First-principles data

According to the study of doping limits (r2SCAN, against HSE06's band edges), Li2PbGeO4 (space group I-42m) has an E_CBM − E_pin for n-type doping of 1.91 eV. At the the study of doping limits (r2SCAN, against HSE06's band edges) level, Li2Ga2GeS6 (space group Fdd2) shows an E_CBM − E_pin for n-type doping of 1.51 eV and a lowest Fermi level attainable by p-type doping, referenced to the VBM of 1.24 eV.